Formula & Symmetry & Functional & Remark & E$_f$ [eV atom⁻¹] \\
\hline
monoclinic Al$_2$ZnSeS$_3$ & Cm & GGA-PBEsol & - & -0.96 \\
orthorhombic Mg$_2$GeO$_4$ & Imma & r²SCAN & - & -2.56 \\
orthorhombic In$_3$P$_2$As & Imm2 & PET-OMAD-S (machine-learned potential) & - & -0.20 \\
cubic Ga$_3$ZnN$_4$ & P$\bar{4}$3m & r²SCAN & - & -0.33 \\
orthorhombic Ga$_2$InP$_3$ & Imm2 & GGA-PBEsol & - & -0.33 \\
cubic GaAlCaSr & F$\bar{4}$3m & HSE & - & -0.23 \\
tetragonal Ag$_2$Mn & P4/nmm & HSE & not the ground state; doubtful & 0.06 \\
HfSe2 & P21/c & MACE-MPA-0 (machine-learned potential) & - & -1.17 \\
tetragonal Al$_3$P$_2$As & P$\bar{4}$m2 & GGA-PBEsol & - & -0.53 \\
orthorhombic CuIr$_4$Ta$_3$ & Pmmm & PET-MAD-S 1.6 (machine-learned potential) & - & -0.51 \\
rhombohedral TlOsCl$_6$ & R$\bar{3}$m & r²SCAN & - & -0.81 \\
monoclinic Sn$_2$Be$_2$PAs$_3$ & C2 & rMS-RPBEl & - & -0.22 \\